ordered Hg0.5Zn0.5S (P3m1) was studied in Stillinger-Weber (force field), where its isotropic shear modulus μ (Hill approximation) equals 28.11 GPa, its VRH-averaged elastic modulus E equals 76.12 GPa, its elastic stiffness constant C11 equals 130.3 GPa, its elastic stiffness constant C12 equals 67.39 GPa, its elastic stiffness constant C13 equals 63.97 GPa and its elastic stiffness constant C33 equals 130.2 GPa.
strontium lead chloride (SrPbCl4) (P4/mmm) (same cell size and shape as BaPbCl4) was studied in LDA (remark: without LO-TO splitting), where its highest phonon wavenumber at q = 0 (without LO–TO splitting) equals 196 cm^-1.
Within HSE06, CaLaAuIn (F-43m) is found to have a density of states within about 0.2 eV of the Fermi energy of 0.490 states/eV per atom, a mean carrier speed at the Fermi energy of 6.192 10⁵ m/s, an isotropic shear modulus μ (Hill approximation) of 19.38 GPa, a VRH-averaged elastic modulus E of 51.65 GPa, an elastic stiffness constant C11 of 64.98 GPa and an elastic stiffness constant C12 of 44.59 GPa.
Within PBEsol, CuHfN2 (I41/amd) is found to have a formation energy per atom of -0.7 eV/atom.